Computed values

* Ti3Ge2 [P4/mbm], neutral Ge-on-Ti antisite (4-fold site), 30-atom cell: r2SCAN density of states within about 0.4 eV of the Fermi level 0.663 states/eV per atom
* W3VS5Se3 [#156], neutral antisite S on the Se sublattice (site 3 of 3), pure-element reservoirs, 36-atom supercell: rVV10 defect formation energy -0.7 eV
* MgPdGa(100) surface [#107], 6.5-Å-thick slab: PBEsol surface energy 1.4 J/m²
* Ga2B5N6P [#160]: PET-OMAD-S (machine-learned potential) energy of formation -0.6 eV per atom
* potassium niobate (KNbO3) [#99]: HSE06 calculated widest gap near the Fermi level 2.880 eV, calculated gap between filled and empty levels 2.880 eV
* CrNbCN [P4/mmm], neutral Cr-on-Nb antisite, 32-atom cell, from the pure elements: HSE06 (remark: doubtful: it includes the strain energy of another functional's geometry) defect formation energy 1.3 eV
* SrMg7Al5 [#8], neutral missing Mg atom (next to 5 Al, 5 Mg and 2 Sr), 26-atom supercell: PBEsol density of states within about 0.4 eV of the Fermi level 0.420 states/eV per atom
* ordered InAs0.5Sb0.5(110) surface [#122], 11.2-Å-thick slab: r2SCAN ionization potential 4.9 eV